| formula | symmetry | system | functional | remark | substitution energy [eV] |
|---|---|---|---|---|---|
| Sc4GeC2Bi | P-6m2 | phosphorus incorporated on the carbon sublattice, site fraction 1/8 | PBEsol | doubtful: the cells may differ in a second way, such as a distortion that only some of them made, so their differences needn't come from the stated change | -1.00 |